Calculated properties

PdPt2TeS4Se (space group No. 1) | rev-vdW-DF2 | electronic density of states near the Fermi level (within about 0.2 eV): 0.255 states/eV per atom
Rb3WO3F3 (space group No. 146) | DFT (PBEsol) | me*: 2.55 m_e
YFeC (space group No. 129) | HSE06 hybrid DFT | volume per atom: 14.9 Å³/atom
MgBeZnSe3 (space group No. 156) | DFT (PBEsol) | volume per atom: 21.7 Å³/atom